crystal & symmetry & case & method & remark & calculated largest energy gap near the Fermi level [eV] & calculated E_gap (HOMO-LUMO) [eV] & total spin moment per cell [Bohr magnetons] & largest atomic spin magnetic moment [Bohr magnetons] \\
\hline
gallium aluminum phosphide GaAl7P8 & P3m1 & neutral Al-on-P antisite (AlP) (site 3 of 8), 48-atom simulation cell & DD-PBE0 & doubtful: the moment doesn't fit the electron count, so bands are partly filled on this k-mesh & 0.603 & 0.000 & 1 & 0.124 \\